DFT results

r2SCAN+rVV10 run on 180° polarization domain wall on the (010) plane of orthorhombic Hf₀.₂₅₀Zr₀.₇₅₀O₂ (space group No. 29, Pca2_1), tetragonal distortion pattern reversed across the wall, polar layers aligned, Pbca-like at the wall, single random configuration of 168 sites (remark: not checked against measurements) finished: mean areal barrier for coherent one-step wall motion, with oxygen staying within its cation tetrahedron = 561 mJ/m²